Calculated properties

crystal  symmetry  case  functional  remark  result
Pd8Ta  I4/mmm  -  PBEsol  -  density of states within about 0.2 eV of the Fermi level 0.788 states/eV per atom; shear modulus (Hill average) 76.28 GPa; Young's modulus (Hill average) 204.7 GPa; elastic constant C11 343.8 GPa; elastic constant C12 119.8 GPa; elastic constant C13 185.1 GPa
ordered Cd0.75Hg0.25Se0.25S0.75  P1  -  MACE-MPA-0 (machine-learned potential)  -  volume 27.4 Å³/atom
LuN2Nb  P6_3/mmc  -  r2SCAN  -  formation energy -1.77 eV/atom
PtMoS4  C2/m  -  GFN1-xTB (tight binding)  doubtful: it relaxed to a cell whose proportions differ from the given one's by over 8%  density of states within about 0.2 eV of the Fermi level 0.652 states/eV per atom
AsFCl2  Cm  at 2 GPa  rev-vdW-DF2  -  volume 22.0 Å³/atom
WFe3Si2  P4/mmm  at 12 GPa  r2SCAN  -  change in volume -3.697 %
Ni3Rh5  I-4m2  -  PBEsol  -  formation energy 0.06 eV/atom
C2H6Zn  P2_1/c  -  HSE06+D3  -  lattice constant a 7.211 Å; lattice constant b 7.391 Å; lattice constant c 7.862 Å; density 1.766 g/cm³; mean distance to the nearest neighbour 1.187 Å; β of the conventional cell 121.1 °